{"compound": "monoclinic zirconium(IV) oxide", "space_group": "P21/c, #14", "system": "Cl_O–Ga_Zr pair, charge -1, spin 1/2, on the O site with 3 Zr at a mean 2.09 Å, about C1 symmetry, nucleus: O with 4 Zr at 2.12 to 2.30 Å, 2.12 Å from the atom with the most spin", "method": "DD-PBE0 on HSE06 geometries", "remark": "this charge is never the stable one; the sign means little, as η is near 1", "¹⁷O quadrupole coupling constant [MHz]": 0.31}
{"compound": "polar orthorhombic hafnium(IV) oxide", "space_group": "Pca21, #29", "system": "Mg_Hf–Si_Hf pair, charge -3, spin 1/2, about C1 symmetry, nucleus: O with 1 Si at 1.70 Å and 2 Hf at 2.08 to 2.23 Å, 1.7 Å from the atom with the most spin", "method": "PBEsol on HSE06 geometries", "remark": "the electron may be partly the host's own; the sign means little, as η is near 1", "¹⁷O quadrupole coupling constant [MHz]": -3.40}